Formula & Case & Functional & Remark & C 1s BE shift from the vapor-phase AlMe3 value for C with bonds to 3 H and Al [eV] \\
\hline
(101) face of alpha-cristobalite SiO$_{2}$ carrying 4.9 hydroxyls per square nanometre as single silanols & C atom (in C2H6AlO3; bonded to 2 H, O and Al) of the adsorbed product of the step O-AlMe2* + O3 → O-AlMe(CH2-OOOH)* (earlier: AlMe3 monomer binds at O-H and loses Me as CH4), θ = 0.61 nm⁻² & HSE06 ΔSCF on r2SCAN+rVV10 geometries & not checked against measurements; the product may have lower forms & 1.32 \\